Computed values

Co on Ge's site in rutile GeO2 [P42/mnm] (charge 0, spin 1/2, about D2h symmetry, nucleus: O with 2 Ge at 1.86 to 1.91 Å and 1 Co at 1.87 Å, 1.87 Å from the atom with the most spin, mean of 4 alike) was studied in HSE06, where its ¹⁷O HFC principal value Aii (lowest in magnitude) equals -1.25 MHz, its ¹⁷O principal hyperfine coupling constant (middle by magnitude) equals 11.8 MHz, its largest-magnitude principal value of the ¹⁷O hyperfine tensor equals -14.0 MHz and its core contribution to the ¹⁷O Fermi contact term equals -1.23 MHz.

Within HSE06, F at an interstitial site complexed with a substitutional Ga impurity at the Zr site (F_i–Ga_Zr) in baddeleyite (zirconium(IV) oxide) (charge -1, spin 1/2, about C1 symmetry, nucleus: O with 3 Zr at 2.06 to 2.14 Å, 2.49 Å from the atom with the most spin) (remark: this charge is never the stable one) is found to have a ¹⁷O HFC principal value Aii (lowest in magnitude) of -0.77 MHz, a ¹⁷O principal hyperfine coupling constant (middle by magnitude) of -0.92 MHz, a largest-magnitude principal value of the ¹⁷O hyperfine tensor of -19.3 MHz and a core contribution to the ¹⁷O Fermi contact term of 4.93 MHz.

Co on Ti's site in anatase TiO2 [I41/amd] (charge -1, spin 2, about Cs symmetry, nucleus: O with 2 Ti at 1.87 to 1.88 Å and 1 Co at 2.09 Å, 2.09 Å from the atom with the most spin) was studied in HSE06, where its ¹⁷O HFC principal value Aii (lowest in magnitude) equals -7.25 MHz, its ¹⁷O principal hyperfine coupling constant (middle by magnitude) equals -7.99 MHz, its largest-magnitude principal value of the ¹⁷O hyperfine tensor equals -19.7 MHz and its core contribution to the ¹⁷O Fermi contact term equals 3.20 MHz.

A substitutional Zn impurity at the Ga site complexed with a substitutional N impurity at the O site (Zn_Ga–N_O) in monoclinic gallium sesquioxide (charge +3, spin 1/2, on the Ga site with 4 O at a mean 1.84 Å and the O site with 3 Ga at a mean 1.91 Å, about Cs symmetry, nucleus: O with 1 Zn at 1.92 Å and 3 Ga at 1.94 to 2.00 Å, 2.6 Å from the atom with the most spin) was studied in HSE06, where its ¹⁷O HFC principal value Aii (lowest in magnitude) equals 1.98 MHz, its ¹⁷O principal hyperfine coupling constant (middle by magnitude) equals 2.38 MHz, its largest-magnitude principal value of the ¹⁷O hyperfine tensor equals -10.3 MHz and its core contribution to the ¹⁷O Fermi contact term equals 3.30 MHz.

Within HSE06, H at an interstitial site complexed with a substitutional N impurity at the O site (H_i–N_O) in rock salt magnesium monoxide (charge -1, spin 1/2, about Cs symmetry, nucleus: O with 1 H at 1.92 Å and 6 Mg at 2.04 to 2.25 Å, 1.92 Å from the atom with the most spin) (remark: this charge is never the stable one) is found to have a ¹⁷O HFC principal value Aii (lowest in magnitude) of -69.7 MHz, a ¹⁷O principal hyperfine coupling constant (middle by magnitude) of -69.7 MHz, a largest-magnitude principal value of the ¹⁷O hyperfine tensor of -127 MHz and a core contribution to the ¹⁷O Fermi contact term of 15.0 MHz.

A substitutional Zn impurity at the Y site (Zn_Y) in bixbyite yttrium sesquioxide (charge 0, spin 1/2, on the Y site with 6 O at a mean 2.28 Å, about C1 symmetry, nucleus: O with 1 Zn at 2.21 Å and 3 Y at 2.26 to 2.35 Å, 3.08 Å from the atom with the most spin, mean of 2 alike) was studied in HSE06 (remark: a lower, rearranged state exists), where its ¹⁷O HFC principal value Aii (lowest in magnitude) equals 1.75 MHz, its ¹⁷O principal hyperfine coupling constant (middle by magnitude) equals 1.83 MHz, its largest-magnitude principal value of the ¹⁷O hyperfine tensor equals -13.7 MHz and its core contribution to the ¹⁷O Fermi contact term equals 4.28 MHz.

Within HSE06, Mn on Zn's site in wurtzite ZnO [P63mc] (charge 0, spin 5/2, about C3v symmetry, nucleus: O with 4 Zn at 1.97 to 1.99 Å, 3.21 Å from the atom with the most spin) is found to have a ¹⁷O HFC principal value Aii (lowest in magnitude) of -0.20 MHz, a ¹⁷O principal hyperfine coupling constant (middle by magnitude) of -0.20 MHz, a largest-magnitude principal value of the ¹⁷O hyperfine tensor of -1.37 MHz and a core contribution to the ¹⁷O Fermi contact term of 0.05 MHz.

Within HSE06, a substitutional Zr impurity at the Hf site complexed with a substitutional Ti impurity at the Hf site (Zr_Hf–Ti_Hf) in hafnium(IV) oxide [Pca21] (charge -1, spin 1/2, about C1 symmetry, nucleus: O with 2 Hf at 2.02 to 2.10 Å and 1 Ti at 2.10 Å, 2.1 Å from the atom with the most spin) (remark: the electron may be partly the host's own) is found to have a ¹⁷O HFC principal value Aii (lowest in magnitude) of 0.23 MHz, a ¹⁷O principal hyperfine coupling constant (middle by magnitude) of 4.06 MHz, a largest-magnitude principal value of the ¹⁷O hyperfine tensor of 4.81 MHz and a core contribution to the ¹⁷O Fermi contact term of -0.37 MHz.